monoclinic hafnium oxide (space group P2₁/c), Sr_Hf–Ti_Hf center
functional: DFT (r2SCAN)
remark: the host may rearrange around Sr_Hf–Ti_Hf(0)
metastable transition level above valence band (0/-1): 0.55 eV